Simulation summary

Within r2SCAN, Cd₂Zn₃Ga₃ (space group #155) (+2% (0001) biaxial strain) is found to have an atomic volume of 17.9 Å3/atom. Mg₂Be₂ZnTe₅ (space group #160) was studied in PET-MAD-S 1.6 (machine-learned potential), where its formation energy from the elements equals -0.37 eV atom⁻¹. Within HSE06, Zn₃Y₂O₆ (space group #160) is found to have a calculated energy gap of 3.09 eV. He (space group P63/mmc) was studied in MS0, where its calculated minimum direct energy gap equals 18.86 eV. SnSc6Te10 (space group R-3m) (+3% biaxial strain in the (0001) plane) was studied in PET-OMAD-S+D3(BJ) (machine-learned potential), where its strain energy Es equals 12.05 meV atom⁻¹ and its mean in-plane stress (negative in compression) equals 2.289 GPa. TiTa2Nb4 (space group C2/m) was studied in AM05, where its N(E) within ~0.2 eV of EF equals 1.444 states/eV per atom. TlInF₆ (space group #148) (with the lattice vectors of TlGaF₆) was studied in PBEsol, where its incompressibility equals 50 GPa. In4SiO8 (space group C2/m) was studied in PBEsol, where its atomic volume equals 13.0 Å3/atom. Mg₂ScNi₉ (space group #166) was studied in PET-OMat-S (machine-learned potential), where its incompressibility equals 143 GPa. La₂Au₃Al₄Ge (space group #115) was studied in mBEEF (remark: doubtful: it includes the strain energy of another functional's geometry), where its formation energy from the elements equals -0.89 eV atom⁻¹. Within r2SCAN, Li₃Cu₇ (space group #12) (with the lattice vectors of Au₃Cu₇) is found to have a N(E) within ~0.2 eV of EF of 0.313 states/eV per atom. CrCo3 (space group Pmmn) was studied in MACE-MPA-0 (machine-learned potential) (remark: without LO-TO splitting), where its highest-frequency Γ mode without LO–TO splitting equals 237 cm⁻¹. Na₄MgSi₂Se₆ (space group #5) (uniaxially strained by -2% along [100]) was studied in PBEsol (remark: doubtful), where its orientationally averaged effective hole mass (harmonic average) equals 1.188 m_0. Within GFN1-xTB (tight binding), SiGe₈C (space group #160) (remark: doubtful: the k-mesh, or the interpolation on it, may be too coarse) is found to have a N(E) within ~0.2 eV of EF of 0.112 states/eV per atom. Within r2SCAN, V5Ru4Ir (space group P4/mmm) is found to have an optical reflectance for 589 nm light of 62.32 %, a n at 589 nm of 4.863, an extinction coefficient k at 589 nm of 4.153, a n at 193 nm of 0.886 and an extinction coefficient k at 193 nm of 2.826. Within WC, cubic perovskite BaTiO₃ is found to have a G_VRH of 115.7 GPa, a modulus of elasticity (Hill average) of 284.2 GPa, a stiffness matrix element C11 of 309.0 GPa, a stiffness matrix element C12 of 106.9 GPa and a stiffness matrix element C44 of 126.7 GPa. In the lab, it shows a Young's modulus of 120 GPa (cubic, ceramic, above Tc), a C11 of 214 GPa (cubic), a C12 of 140 GPa (cubic) and a C44 of 108 GPa (cubic, single crystal, paraelectric phase). In the lab, BaTiO3 (P4mm) shows a shear modulus of 37 GPa (298 K).